* Gd₆IrCl₁₁ (space group C2/m, no. 12), recoil-free γ-ray resonance absorption by iridium-193: r²SCAN+rVV10 isomeric shift of iridium referred to Ir metal 3.28 mm/s
* LaHoPdSe₃ (space group P2₁/m, no. 11): r²SCAN shifted to the HSE06 gap refractive index at 589 nm for light polarized at 39° to a 3.23, nb(589 nm) 3.51, 589 nm refractive index for polarization 25° off the c-axis 3.73
* Pd₈GaAs₂ (space group Immm, no. 71): r²SCAN As 4s electron count per atom (filled states) 1.6, occupied As 4s band center relative to the Fermi level -12.11 eV, As 4p electron count per atom (filled states) 3.4, occupied As 4p band center relative to the Fermi level -4.97 eV
* Co₂₁Ga₂B₆ (space group Fm-3m, no. 225): r²SCAN shear modulus of elasticity 88.1 GPa, modulus of elasticity 235 GPa, Poisson coefficient 0.34, theoretical density 8.53 g cm⁻³, modulus of hydrostatic compression 238 GPa, elastic anisotropy index Aᵁ 0.40
* Na2H4TeO6 (space group C2/c): r²SCAN bandgap (r2SCAN, SOC not included) 3.74 eV
* Y2AuS (space group Cmcm): r²SCAN volume-specific absorption cross-section σ_abs/V of a small sphere in H₂O (400–700 nm) 35 μm²/μm³, volume-specific absorption cross-section σ_abs/V of a small sphere in H₂O (700–1350 nm) 7.6 μm²/μm³
* Cu₂HgS (space group I-42d, no. 122): r²SCAN shifted to the HSE06 gap long-wavelength limit of the optical refractive index n∞ 3.23, electronic contribution to the dielectric constant 10.5, n(589 nm) 4.06, birefringence Δn at long wavelengths 0.007, birefringence at a wavelength of 589 nm 0.266, E_onset (direct absorption, α = 1/μm) 1.40 eV
* AuAs2 (space group C2/c): r²SCAN (remark: metallic, and in good metals electrons carry most of the heat) B/G ratio 3.11, longitudinal acoustic velocity 3.38 km/s, shear sound velocity 1.61 km/s, mean sound speed 1.81 km/s, Debye characteristic temperature 192 K, minimum lattice contribution to the thermal conductivity 0.47 W/m-K
* Ti2NbP (space group Cmcm): r²SCAN reflectance (λ = 450 nm) 51 %, reflectance (λ = 550 nm) 53 %, reflectance (λ = 633 nm) 53 %, reflectance (λ = 650 nm) 54 %
* Ac₂SiBr₂ (space group P-3m1, no. 164): r²SCAN+rVV10 electron mass m* in the basal (ab) plane 0.31 m_e, me*[001] 0.79 m_e
* AuSbBr4 (space group C2/c): r²SCAN+rVV10 formation energy relative to the convex hull 94 meV per atom, cohesive energy 2.48 eV/atom, theoretical density 4.86 g cm⁻³, ΔHf (incl. SOC) -0.366 eV/atom
* SrMg₆Sn₂ (space group P4/mmm, no. 123): r²SCAN lightness in the CIE L*a*b* color space 87, CIELAB a* (+ red, − green) -1, CIELAB b* (+ yellow, − blue) 2, C*ab 3
* KIn₂NpCl₆ (space group R3, no. 146): r²SCAN+rVV10 ΔEf -1.81 eV/atom
* CeSm2YN4 (space group P2/m): r²SCAN volume per atom 15.7 Å³ per atom
* PbTe (space group Cmcm, no. 63): r²SCAN+rVV10 barycentre of the filled part of the Te 5p band referenced to the valence band edge Ev -1.86 eV
* Ba₂TaNb₄O₉ (space group P4/mmm, no. 123): r²SCAN interband imaginary permittivity ε″ at 3 eV 7.0, interband imaginary permittivity ε″ at 5 eV 3.9
* Nb₂PdS₆ (space group C2/m, no. 12): r²SCAN+rVV10 B/G ratio 1.74, longitudinal acoustic velocity 4.23 km/s, shear sound velocity 2.41 km/s, mean sound speed 2.68 km/s, Debye characteristic temperature 296 K, minimum lattice contribution to the thermal conductivity 0.70 W/m-K
* Ca3Cu2Ga4 (space group C2/m): r²SCAN interband imaginary permittivity ε″ at 3 eV 6.0, interband imaginary permittivity ε″ at 5 eV 5.9
* Sc₂Pd₂Ge (space group C2/c, no. 15): r²SCAN product of resistivity and electron mean free path along the least favourable axis 35.5 ×10⁻¹⁶ Ω m²
* La₂RuRhP₂O₂ (space group P-4m2, no. 115): r²SCAN ωp 2.78 eV, rms electron group velocity at EF 5.88 ×10⁵ m/s, electrical resistivity times electron MFP 37.4 ×10⁻¹⁶ Ω m², min. plasma freq. 0.29 eV, Drude plasma energy (maximum over directions) 3.39 eV, ρ0λ along the best axis 25.1 ×10⁻¹⁶ Ω m²
* YH2Cl (space group R-3m): r²SCAN+rVV10 average QTAIM charge of Y 2.02 e, average QTAIM charge of H -0.65 e, average QTAIM charge of Cl -0.72 e
* Ba₂EuV₂O₈ (space group R-3m, no. 166): r²SCAN ΔEf -3.10 eV/atom
* Nb₆C₅O (space group C2/m, no. 12): r²SCAN electric field gradient Vzz at O -0.90 ×10²¹ V/m², electric field gradient asymmetry η at the oxygen nucleus 0.81, O quadrupolar coupling constant CQ (absolute value) 0.556 MHz, highest O NQR frequency 0.152 MHz
* Mg5Pd (space group Cmmm): r²SCAN lightness in the CIE L*a*b* color space 91, CIELAB a* (+ red, − green) -1, CIELAB b* (+ yellow, − blue) 0.00, C*ab 1